{"compound": "Li4ZrTiSi2O10", "space_group": "P4mm", "method": "RPBE", "hole mass (harmonic mean over directions) [m_e]": 1.614}
{"compound": "rhombohedral indium aluminum oxide (InAl3O6)", "space_group": "#155", "system": "R3 order with 38% unlike pairs", "method": "DFT (PBE)", "hole mass (harmonic mean over directions) [m_e]": 1.808}
{"compound": "trigonal Zn2SSe", "space_group": "#156", "system": "-1.5% biaxial strain in the (0001) plane", "method": "DFT (PBEsol)", "hole mass (harmonic mean over directions) [m_e]": 0.355, "energy relative to the unstrained cell [meV/atom]": 4.551, "mean in-plane stress, positive in tension [GPa]": -2.218}
{"compound": "LiNbO3", "space_group": "C2/m", "system": "+1% uniaxial strain along [010]", "method": "DFT-LDA", "remark": "doubtful", "hole mass (harmonic mean over directions) [m_e]": 1.394}
{"compound": "trigonal cadmium zinc selenide (CdZn2Se3)", "space_group": "#156", "system": "+1.5% uniaxial strain along [11-20], other dimensions held", "method": "GLLB-SC", "hole mass (harmonic mean over directions) [m_e]": 0.347}
{"compound": "glaserite K3NaS2O8", "system": "at 7.5 GPa", "method": "GLLB-SC", "remark": "doubtful", "hole mass (harmonic mean over directions) [m_e]": 4.400}
{"compound": "tetragonal scheelite NaO4I", "system": "+3% biaxial strain in the (001) plane, other dimensions held", "method": "optB88-vdW", "remark": "doubtful", "hole mass (harmonic mean over directions) [m_e]": 4.319}
{"compound": "trigonal cadmium zinc telluride (CdZn2Te3)", "space_group": "#156", "system": "-2% uniaxial strain along [1-100]", "method": "DFT (PBE)", "hole mass (harmonic mean over directions) [m_e]": 0.180, "energy relative to the unstrained cell [meV/atom]": 1.962, "uniaxial stress, positive in tension [GPa]": -0.988}
{"compound": "aluminum arsenide (AlAs)", "method": "PBE+D3(BJ)", "hole mass (harmonic mean over directions) [m_e]": 0.241}
{"compound": "zinc-blende GaP", "space_group": "F-43m", "system": "+1.2% biaxial strain in the (001) plane", "method": "GLLB-SC", "hole mass (harmonic mean over directions) [m_e]": 0.222, "measured": "unstrained GaP (F-43m): hole mass 0.67 m_e (300 K)"}
{"compound": "MgZnSc4O8", "space_group": "F-43m", "system": "-1.2% uniaxial strain along [001]", "method": "rev-vdW-DF2", "hole mass (harmonic mean over directions) [m_e]": 1.071}
{"compound": "trigonal cadmium zinc sulfide (CdZn2S3)", "space_group": "#156", "system": "-1.6% biaxial strain in the (0001) plane", "method": "mBJ", "hole mass (harmonic mean over directions) [m_e]": 0.788}
{"compound": "rhombohedral lanthanum yttrium aluminum oxide (LaYAl2O6)", "space_group": "#155", "method": "DFT (r2SCAN)", "remark": "doubtful", "hole mass (harmonic mean over directions) [m_e]": 1.032}
{"compound": "tetragonal magnesium hafnium arsenide (MgHfAs2)", "space_group": "#122", "method": "GLLB-SC", "hole mass (harmonic mean over directions) [m_e]": 1.499}
{"compound": "monoclinic Cd2Zn4S3Te3", "space_group": "#8", "system": "+2% biaxial strain in the (001) plane", "method": "DFT (r2SCAN)", "hole mass (harmonic mean over directions) [m_e]": 0.295, "energy relative to the unstrained cell [meV/atom]": 4.753, "mean in-plane stress, positive in tension [GPa]": 1.479}
{"compound": "tetragonal ScAsO4", "space_group": "#88", "method": "DFT (PBEsol)", "remark": "doubtful", "hole mass (harmonic mean over directions) [m_e]": 1.548}
{"compound": "TiO2", "space_group": "P3221", "system": "+2.4% biaxial strain in the (11-20) plane, other dimensions held", "method": "DFT (r2SCAN)", "remark": "doubtful", "hole mass (harmonic mean over directions) [m_e]": 1.749, "measured": "unstrained TiO2 (anatase, I41/amd): hole mass 0.8 m_e (298 K)"}
{"compound": "tungsten molybdenum sulfide (W2MoS6)", "system": "2D form, -1% biaxial strain in its plane", "method": "DFT (PBE)", "hole mass (harmonic mean over directions) [m_e]": 0.473, "energy relative to the unstrained cell [meV/atom]": 3.309, "mean in-plane stress, positive in tension [N/m]": -1.843}
{"compound": "tetragonal strontium zirconium hafnium oxide (Sr2ZrHfO6)", "space_group": "#127", "method": "DFT-LDA", "remark": "doubtful", "hole mass (harmonic mean over directions) [m_e]": 2.485}
{"compound": "Zr3GeO8", "space_group": "C2/m", "system": "on the lattice of Sn3GeO8", "method": "MS2", "hole mass (harmonic mean over directions) [m_e]": 2.092}
{"compound": "Zn2HfSnO6", "space_group": "P21/c", "system": "+3% biaxial strain in the (010) plane", "method": "DFT (PBEsol)", "hole mass (harmonic mean over directions) [m_e]": 1.331, "energy relative to the unstrained cell [meV/atom]": 18.62, "mean in-plane stress, positive in tension [GPa]": 8.901}
{"compound": "monoclinic TiSi2O6", "space_group": "#5", "system": "-1% uniaxial strain along [010]", "method": "LAK", "hole mass (harmonic mean over directions) [m_e]": 2.743, "energy relative to the unstrained cell [meV/atom]": 0.516, "uniaxial stress, positive in tension [GPa]": -0.762}
{"compound": "monoclinic yttrium lutetium tantalum oxide (YLuTa2O8)", "space_group": "#5", "system": "+2% uniaxial strain along [010]", "method": "DFT (r2SCAN)", "hole mass (harmonic mean over directions) [m_e]": 1.853, "energy relative to the unstrained cell [meV/atom]": 2.851, "uniaxial stress, positive in tension [GPa]": 4.041}
{"compound": "monoclinic Mg2CdIn2SiO8", "space_group": "#8", "system": "+1.6% biaxial strain in the (001) plane, other dimensions held", "method": "DFT (r2SCAN)", "remark": "doubtful", "hole mass (harmonic mean over directions) [m_e]": 2.352}
{"compound": "Zr3Si3N8", "space_group": "Pm", "system": "on the lattice of Ge3Si3N8", "method": "DFT (PBE)", "hole mass (harmonic mean over directions) [m_e]": 0.760}
{"compound": "HfSeS", "space_group": "P-3m1", "system": "+3% biaxial strain in the (0001) plane, other dimensions held", "method": "PBE+D3(BJ)", "hole mass (harmonic mean over directions) [m_e]": 0.280, "energy relative to the unstrained cell [meV/atom]": 18.99, "mean in-plane stress, positive in tension [GPa]": 4.155}
{"compound": "monoclinic zirconium titanium oxide (ZrTi3O8)", "space_group": "#10", "method": "DFT (PBEsol)", "hole mass (harmonic mean over directions) [m_e]": 2.359}
{"compound": "Ge2SiN4", "space_group": "P21/m", "system": "+1% uniaxial strain along [001]", "method": "DFT (PBE)", "hole mass (harmonic mean over directions) [m_e]": 1.565, "energy relative to the unstrained cell [meV/atom]": 0.850, "uniaxial stress, positive in tension [GPa]": 2.342}
{"compound": "tin oxide (SnO)", "system": "2D form, +4.8% uniaxial strain along a shortest lattice vector", "method": "DFT-LDA", "hole mass (harmonic mean over directions) [m_e]": 2.141, "energy relative to the unstrained cell [meV/atom]": -0.889}
{"compound": "Mg2SnGeO6", "space_group": "R3", "system": "+1.6% uniaxial strain along [1-100]", "method": "vdW-DF-C09", "remark": "doubtful", "hole mass (harmonic mean over directions) [m_e]": 1.905}
{"compound": "W3S5Se", "system": "2D form, +1.5% uniaxial strain along a shortest lattice vector", "method": "GFN1-xTB (tight binding)", "remark": "doubtful", "hole mass (harmonic mean over directions) [m_e]": 0.692}
{"compound": "low quartz (SiO2)", "system": "+1% uniaxial strain along [0001]", "method": "GLLB-SC", "remark": "doubtful", "hole mass (harmonic mean over directions) [m_e]": 4.885}